* OH-terminated amorphous HfO<sub>2</sub> (6.7 OH nm⁻²), tetraisopropoxohafnium adsorbed on a full inhibitor layer of bis(dimethylamino)dimethylsilane (bound by SiMe2(NMe2)2 + H* → SiC4H12N* + C2H7N; 1.7 per nm²), 1.19 nm² cell: rev-vdW-DF2//r2SCAN+rVV10 (remark: not checked against measurements; crowded by its periodic images; one patch of a glass that a learned potential made) molecular ΔE<sub>ads</sub> (negative for binding) -0.88 eV